DFT results

Within PBE+D3(BJ), Ti₂Cl₃I₃ [Pm, No. 6] (+0.75% uniaxial strain parallel to [010]) is found to have a maximum local spin moment of 0.104 Bohr magnetons, a ΔE vs. the undeformed cell of 0.196 meV per atom and a stress along the uniaxial loading direction (positive for tension) of 0.430 GPa. InFe₃O₆ [R3, No. 146] (+2% equibiaxial strain in (0001)) was studied in GGA-PBEsol, where its maximum local spin moment equals 3.781 Bohr magnetons and its average in-plane stress (tensile positive) equals 6.513 GPa. SrMn2Ge2O8 [P1] was studied in r²SCAN, where its maximum local spin moment equals 3.730 Bohr magnetons. Within r²SCAN, FeIr [R3̄m, No. 166] (+3% equibiaxial strain in (0001)) is found to have a maximum local spin moment of 3.064 Bohr magnetons. When Co2SiO4 (orthorhombic, Pnma) is measured, the ordered moment is 3.3 μB (for Co, 4.2 K). Within GGA-PBE, cobalt(II) orthosilicate [Fd3̄m, No. 227] (spins antiparallel between neighbouring (001) planes) is found to have a maximum local spin moment of 2.536 Bohr magnetons and a ΔE vs. the FM-initialized calculation of 153.6 meV per Co atom. NbTi₃O₈ [C2/m, No. 12] (+2.4% uniaxial strain parallel to [100]) was studied in revPBE (remark: doubtful: the run may have ended in a false, metastable or unconverged electronic or spin state), where its maximum local spin moment equals 0.001 Bohr magnetons. FeSnF₄ [Cmmm, No. 65] was studied in GGA-PBE, where its maximum local spin moment equals 3.374 Bohr magnetons. Mn₆Hg₂CN [P4/mmm, No. 123] was studied in HSE, where its maximum local spin moment equals 3.895 Bohr magnetons.